Si segregated at the Σ5 (210)[001] symmetric tilt grain boundary in fcc Al, replacing the least crowded aluminum atom, one solute atom for every 0.89 nm²; r²SCAN (remark: this method missed its lab check); energy of the segregated solute minus that of the solute on a substitutional site in bulk Al: 0.05 eV